Calculated properties

crystal & system & functional & remark & E° vs SHE [V] \\
\hline
aqueous reduction [VOF(OH)(H$_{2}$O)$_{3}$] + H⁺ + e⁻ → [VF(OH)$_{2}$(H$_{2}$O)$_{3}$] & - & ωB97M-V/SMD//B3LYP-D4 with 12 explicit outer waters & the method's mean absolute error on like measurements is 0.19 V; a structure keeps a stray imaginary mode & 0.68 \\
aqueous half-reaction [TiOF2(OH)2]²⁻ + H2O + H⁺ + e⁻ ⇌ [TiF2(OH)3(H2O)]²⁻ & - & r2SCAN-D4/SMD//B3LYP-D4 with no outer waters & the same calculation in ωB97M-V/SMD missed its lab check; the method's mean absolute error on like measurements is 0.26 V & -1.45 \\
[Cu(C$_{4}$H$_{2}$O$_{4}$)(H$_{2}$O)$_{3}$]/[Cu(C$_{4}$H$_{2}$O$_{4}$)(H$_{2}$O)$_{3}$]⁻ redox pair in water & ligand, in any protonation state: maleate & ωB97M-V/SMD//B3LYP-D4 with 12 explicit outer waters & the method's mean absolute error on like measurements is 0.19 V & 0.07 \\
aqueous [WOF$_{4}$(H$_{2}$O)]⁻/[WF$_{4}$(OH)$_{2}$]²⁻ couple & - & ωB97M-V/SMD//B3LYP-D4 with 12 explicit outer waters & the method's mean absolute error on like measurements is 0.19 V & -1.06 \\
[WOCl$_{2}$(OH)(H$_{2}$O)$_{2}$](aq) + e⁻ ⇌ [WCl$_{2}$(OH)$_{3}$(H$_{2}$O)]⁻(aq) & - & ωB97M-V/C-PCM//B3LYP-D4 with no outer waters and a literature proton hydration energy & the same calculation in ωB97M-V/SMD missed its lab check & -0.38 \\
aqueous half-reaction [VOF$_{4}$(H$_{2}$O)]⁻ + H⁺ + e⁻ → [VF$_{4}$(OH)(H$_{2}$O)]⁻ & - & PBE0-D3(BJ)/SMD//B3LYP-D4 with no outer waters & the same calculation in ωB97M-V/SMD missed its lab check; the method's mean absolute error on like measurements is 0.38 V & 0.65 \\
aqueous [WO$_{2}$F$_{3}$(H$_{2}$O)]⁻/[WOF$_{3}$(OH)$_{2}$]²⁻ couple & - & PBE0-D3(BJ)/SMD//B3LYP-D4 with 12 explicit outer waters & the method's mean absolute error on like measurements is 0.19 V & -0.97 \\
[TiF$_{2}$(H$_{2}$O)$_{4}$]²⁺/[TiF$_{2}$(H$_{2}$O)$_{4}$]⁺ redox pair in water & - & ωB97M-V/C-PCM//B3LYP-D4 with no outer waters and a literature proton hydration energy & the same calculation in ωB97M-V/SMD missed its lab check & 1.61 \\